Simulation summary

According to r2SCAN meta-GGA, a (10-11) slab of Pt4Cu [R-3m, No. 166] (9.4 Å film) has a density of states within about 0.2 eV of the Fermi energy of 1.315 states/eV per atom.